Calculated properties

Within HSE06, Mg2Sc3AlO8 (R-3m) (remark: doubtful: it includes the strain energy of another functional's geometry) is found to have an energy relative to the composition-weighted average of MgAl2O4 and MgSc2O4 in their Fd-3m forms of 40.99 meV per atom.